Computed values

Compound; Symmetry; Functional; Remark; Mixing enthalpy with respect to Cm WV3Se8 and Cm WMo3Se8 [meV/atom]
WVMo2Se8; Cm, monoclinic; MACE-MPA-0 (machine-learned potential); doubtful: it includes the strain energy of another functional's geometry; 11.05